Computed values

Within mBEEF, BaMg2Te2S (Imm2, #44) (remark: doubtful: it includes the strain energy of another functional's geometry) is found to have an E_mix (ref. BaMg2S3 and BaMg2Te3, both Immm) of 44.34 meV per atom.
BaMg2TeS2 (Immm, #71) was studied in r²SCAN, where its E_mix (ref. BaMg2S3 and BaMg2Te3, both Immm) equals 13.69 meV per atom.